Calculated properties

* HfCl4/NiAl(110), clean surface, undissociated, 1.08 molecules/nm²: vdW-DF2 shortest adsorbate–surface Hf–Ni distance 2.58 Å